| crystal | method | remark | longest Ti-C bond length within the adsorbate [Å] | longest C-C bond length within the adsorbate [Å] |
|---|---|---|---|---|
| Ti(CH3)2Cp2 adsorbed on Al-terminated Al3Ti(110) | rev-vdW-DF2 | some starts fell apart, so it may be short-lived | 2.43 | 1.42 |